{"compound": "Ag2CuSbS4", "space_group": "No. 121", "method": "r²SCAN with spin–orbit coupling", "remark": "The undoped crystal's own electrons and holes change the coefficient by 10 μV/K or more up to 10¹⁹ per cm³ at 300 K, up to 10²⁰ at 600 K and up to 10²⁰ at 900 K, and the second set's often at heavier doping and lower temperature too. Those values, of which some even have their sign reversed, hang on the gap, and on giving electrons and holes the same relaxation time. r2SCAN usually makes a gap too narrow. HSE06 gives these bands a gap of 0.68 eV", "intrinsic carrier conc. (T = 300 K) [per cm³]": 1.3e+18, "intrinsic carrier conc. (T = 600 K) [per cm³]": 1e+19, "intrinsic carrier conc. (T = 900 K) [per cm³]": 4.2e+19}
{"compound": "HgCd3S4", "space_group": "No. 31", "method": "r²SCAN with spin–orbit coupling", "intrinsic carrier conc. (T = 900 K) [per cm³]": 2.6e+16}
{"compound": "Pt2SeS", "space_group": "No. 115", "method": "r²SCAN with spin–orbit coupling", "remark": "The undoped crystal's own electrons and holes change the coefficient by 10 μV/K or more up to 10¹⁹ per cm³ at 600 K and up to 10²⁰ at 900 K, and the second set's often at heavier doping and lower temperature too. Those values hang on the gap, and on giving electrons and holes the same relaxation time. r2SCAN usually makes a gap too narrow. HSE06 gives these bands a gap of 1.38 eV", "intrinsic carrier conc. (T = 300 K) [per cm³]": 4.3e+15, "intrinsic carrier conc. (T = 600 K) [per cm³]": 1.3e+18, "intrinsic carrier conc. (T = 900 K) [per cm³]": 1.2e+19}
{"compound": "SrGaAsO", "space_group": "No. 186", "method": "r²SCAN with spin–orbit coupling", "intrinsic carrier conc. (T = 900 K) [per cm³]": 8.6e+14}